SevenNet-0 (machine-learned potential) run on intermetallic Pd3InSn (C2/m, monoclinic) finished: VRH shear modulus G = 19.24 GPa, polycrystalline Young's modulus (Hill) = 54.73 GPa, ν_VRH = 0.422, longitudinal acoustic velocity (polycrystalline average) = 3.724 km s⁻¹, shear sound speed (polycrystalline) = 1.364 km s⁻¹, elastic Debye temperature θD = 176.8 K
PBEsol run on URuSn (P31m), In substituting for Sn, 1 in 9 finished: density of states within about 0.4 eV of the Fermi energy = 1.863 states/eV per atom, spin polarisation in the vicinity of the Fermi level = 58.62 %, total magnetic moment per cell = 11.9 μ_B, maximum local spin moment = 1.394 μ_B
r2SCAN run on yttrium tantalum nitride (YTaN2) (R-3m, rhombohedral) finished: mean atomic volume = 12.2 Å³ per atom
r2SCAN run on ScPtCu (I4mm), (100) surface, 5.0 Å film finished: E_surf = 1.92 J/m²